First-principles data

formula  space group  theory  result
Na6ZnO4  P63mc  r²SCAN  m*_DOS (electrons) 0.35 m_e; NC (300 K) 5.1e+18 per cm³; ΔE to next CB 3.08 eV; mh* 4.8 m_e; density of states effective mass of holes 5.4 m_e; effective density of states in the valence band at 300 K 3.2e+20 per cm³
C7H7Br  P2_1, monoclinic  r²SCAN+rVV10  energy offset between the first and second valence bands 0.00 eV